Computed values

CaGeSe2 (#123) by r2SCAN+rVV10 -> magnetic moment 0.00 μB/atom